- Bi1 Se6 Sn5 in C2/m, No. 12: r2SCAN+rVV10 Fermi-level DOS including spin-orbit effects 0.31 per eV per atom